DFT results

diamond cubic Si [No. 227], point defect Pd(Si), charge -1, spin 1/2, about C1 symmetry, nucleus: Si with 4 Si at 2.35 to 2.36 Å, 6.0 Å from the atom with the most spin | PBEsol on HSE06 geometries (remark: not the lowest state that a search found; the ground state is unsure) | spin-up minus spin-down electron count in the atom's Voronoi cell: 0.026 electrons